Computed values

According to transition-state theory on ωB97M-V//r2SCAN+rVV10, the reaction BCl3 → BCl2* + Cl* (opening one of the surface's Si-O bonds) on dried amorphous SiO2, with strained, exposed Si and 1.4 free OH per nm² (1.45 nm² cell, gas at 10 Pa) (remark: r2SCAN+rVV10 missed its lab check on sticking probabilities; one patch of a glass that a learned potential made; the slab has a lower form) has an Arrhenius activation energy for reaction from the adsorbed state (250 °C) of 0.33 eV, a base-10 logarithm of the unimolecular rate constant from the adsorbed state in s⁻¹ at 250 °C of 10.1, a log10(k_−1/s⁻¹) for the reverse step at 250 °C of -1.3 and a log10 of the site-normalised forward rate (s⁻¹) at 250 °C, reverse step neglected of 3.1.